Calculated properties

According to DFT (PBEsol), the (10-10) CaScSe2 surface (R-3m, no. 166) (4.5 Å thick film) has an electron work function of 3.1 eV.

At the DFT (PBEsol) level, the (110) Co4Pd3 surface (Immm, no. 71) (10.5 Å thick film) shows an electron work function of 5.1 eV.

According to r²SCAN+SOC, the (110) BiInMgSn surface (P4mm, no. 99) (14.6 Å thick film) has an electron work function of 4.0 eV.

According to vdW-DF3-opt1, the (110) B2 AlY surface (7.6 Å thick film) has an electron work function of 3.8 eV.

At the DFT (PBEsol) level, the (010) Co5FeZr6 surface (Cmmm, no. 65) (13.3 Å thick film) shows an electron work function of 3.9 eV.

According to optB86b-vdW, the (001) Bi2Pd5Sr surface (Immm, no. 71) (17.2 Å thick film) has an electron work function of 4.4 eV.

At the hybrid DFT (HSE06) level, the (11-20) surface of YSc2S3 (P-3m1) (7.4 Å film) shows an electron work function of 2.8 eV.

According to HSEsol, a slab cut parallel to the (11-20) plane of CoCuS2 (thickness: approx. 12 Å, indexing: ordered cell, substitution: Cd for outermost Co) (remark: doubtful: this k-mesh is coarse for a metal) has an electron work function of 5.4 eV.